We ran GGA-PBEsol on sodium yttrium zirconium oxide (NaYZr2O6) (space group Amm2) and found that its calculated band gap E_g is 3.4 eV.
When yttrium scandium aluminum oxide (YScAl2O6) (space group I-42m) is calculated with HSE06 hybrid DFT, the calculated band gap E_g is 4.7 eV.
When Cs2LiSbI6 (space group Fm-3m) (+1.5% biaxial strain in the (001) plane) is calculated with PBE+D4, the calculated band gap E_g is 1.6 eV.
When ordered LiCl0.75Br0.25 (space group Cmmm) (-3% uniaxial strain along [100]) is calculated with GW (G0W0 from PBE), the calculated band gap E_g is 8.0 eV.
We ran GGA-PBEsol on Ge2ZrTiO6 (space group Fm-3m) and found that its calculated band gap E_g is 1.7 eV.
When rock-salt GaN (space group Fm-3m) is calculated with r2SCAN meta-GGA, the calculated band gap E_g is 1.2 eV. Experiment gives GaN (wurtzite, P63mc) a band gap of 3.5 eV (300 K).
We ran DFT-LDA on PbSi7C8 (space group R3m) (-1% biaxial strain in the (0001) plane) and found that its calculated band gap E_g is 0.0 eV.
We ran GGA-PBE on manganese iron nitride (Mn2Fe2N) (space group Cmmm) and found that its calculated band gap E_g is 0.0 eV.
We ran HSE06 hybrid DFT on antifluorite magnesium germanide (space group Fm-3m) and found that its calculated band gap E_g is 0.5 eV. As measured, it has a band gap of 0.55 eV (polycrystal, thermal gap, extrapolated to 0 K).
When TiO2 (titanium dioxide) (space group P42/nmc) is calculated with r2SCAN meta-GGA, the calculated band gap E_g is 2.9 eV. Measurements on TiO2 (anatase, I41/amd) find a band gap of 3.2 eV (bulk value).
When ordered Ga0.5Al0.5As (space group P3m1) (+1.5% biaxial strain in the (0001) plane, other dimensions held) is calculated with HSE06@PBE, the calculated band gap E_g is 1.3 eV.
When NaSbF6 (sodium hexafluoroantimonate) (space group Fm-3m) (+1.6% uniaxial strain along [110]) is calculated with RPBE, the calculated band gap E_g is 4.9 eV.